Q: What does r2SCAN with semicore states give for a Ga atom (bonded to 5 O at 1.85 to 2.05 Å) in InGaZnO4 with an amorphous structure (melt-quench model no. 7, without defects) (remark: such values missed their lab check; a learned potential made the glass)?
A: The C_Q (e²qQ/h) of ⁷¹Ga is 18.0 MHz.